Q: What does PBEsol give for Pb substituting for As in Pt5NiAs (space group Pmmm) (1 in 4)?
A: The lattice constant a is 3.826 Å, the lattice constant b is 3.851 Å, the lattice constant c is 7.418 Å, the mean distance from the doped site to its 8 nearest neighbours is 2.702 Å and the change in volume per atom is 2.816 %.

Task: estimate the PBEsol result for the Mn-Fe-Co-Ni compound Mn2FeCo2Ni7 (space group P4mm).
Answer: lattice constant a 3.494 Å and lattice constant c 10.48 Å